Simulation summary

- RaV₂N₄ [I4/mmm]: r²SCAN highest zone-centre line's slope with pressure 4.54 cm⁻¹ per GPa, highest zone-centre line's Grüneisen parameter 0.52, highest Raman-active line's slope with pressure 4.54 cm⁻¹ per GPa, bulk modulus under hydrostatic pressure 121 GPa, highest vibration at Γ, without the longitudinal shift 1060 cm⁻¹
- Ca₂SF₂ [P3̄m1]: HSE06 theoretical least direct gap 4.77 eV
- HgTaO₃ [C2/m]: HSE06 volume 18.2 Å³/atom
- Ba₂Sb [I4/mmm]: r²SCAN theoretical band gap 0.00 eV
- Ti2Pd2Al [I4/mmm]: r2SCAN+rVV10 volume 15.2 Å³/atom
- Ge2As2Te [Cc]: HSE06 theoretical least direct gap 0.86 eV
- Cu2TiGa [Fm-3m]: phonons alone in r2SCAN, at 300 K mean free path of electrons at 300 K in r2SCAN 6.5 nm
- In₃TaSe₂ [P6̄m2]: PBEsol energy of formation -0.43 eV/atom